DFT results

HfTaMn in Imma by DFT-r2SCAN (remark: the magnetic order is undecided) → largest atomic moment 2.09 μB, magnetisation 0.15 T, size of the spin polarisation at Fermi level 12 %, lead of parallel spins over the best other order 2 meV per magnetic atom
orthorhombic Gd₃BiO₄Br₄ in #38 by DFT-r2SCAN (remark: the magnetic order is undecided) → largest atomic moment 6.86 μB, magnetisation 0.00 T, lead of parallel spins over the best other order -3 meV per magnetic atom